r2SCAN+U predicts that Ag2NiMnO4 (space group P2/m) (at 600 K) has a median phonon MFP for thermal transport of 14 nm, a κ-weighted median phonon speed of 3.5 km s⁻¹ and a median phonon scattering time for heat-carrying modes of 4.4 ps.
r²SCAN predicts that V₈N (space group P4₂/mnm) (at T = 600 K) has a phonon frequency at 50% of cumulative κ_lat (grain size 100 nm) of 154 1/cm and a phonon frequency at 90% of cumulative κ_lat (grain size 100 nm) of 236 1/cm.
r2SCAN+U predicts that SrMnO3 (space group C2221) (remark: has imaginary modes) has a maximum phonon frequency of 816 1/cm.
HSE06 + SOC gives electrons in Ba2Zn7F18 (space group P-1) a (PF/τ)_max (300 K) of 2.9 ×10¹⁰ W/(m K² s), a (PF/τ)_max (600 K) of 8.1 ×10¹⁰ W/(m K² s) and a (PF/τ)_max (900 K) of 15 ×10¹⁰ W/(m K² s).
r²SCAN gives BaZn₂Sn₂O₇ (space group I4/mmm) a maximum phonon frequency of 775 1/cm, a highest LO phonon frequency at Γ of 775 1/cm, a ⟨ωph⟩ of 303 1/cm, a Debye temperature ΘD based on the mean phonon frequency ⟨ω⟩ of 582 K, a width of the widest forbidden frequency range between phonon bands of 21 1/cm and a ZPVE of 56.4 meV per atom.
r2SCAN+U predicts that Sr₂Mn(BO₃)₂ (space group C2/m) has an rms displacement of Sr along the a axis at 298 K of 0.073 Å, a Sr rms displacement from equilibrium along b, ⟨u_b²⟩^(1/2), at 298 K of 0.085 Å, a root-mean-square displacement of strontium along the c axis at 298 K of 0.090 Å, an rms displacement of Mn along the a axis at 298 K of 0.085 Å, a Mn rms displacement from equilibrium along b, ⟨u_b²⟩^(1/2), at 298 K of 0.074 Å and a root-mean-square displacement of manganese along the c axis at 298 K of 0.078 Å.
HSE06 + SOC gives orthorhombic SiP (space group Cmc21) a number density of carriers of each sign without doping at 900 K of 1.9e+15 per cm³.
HSE06 + SOC gives n-type carriers in Ca₅MgSe₆ (space group C2/m) an absolute Seebeck coefficient S(T = 300 K) at doping level N = 1e+18 cm⁻³ of -489 μV/K, an absolute Seebeck coefficient S(T = 300 K) at doping level N = 1e+19 cm⁻³ of -293 μV/K, an absolute Seebeck coefficient S(T = 300 K) at doping level N = 1e+20 cm⁻³ of -120 μV/K and an absolute Seebeck coefficient S(T = 300 K) at doping level N = 1e+21 cm⁻³ of -27 μV/K.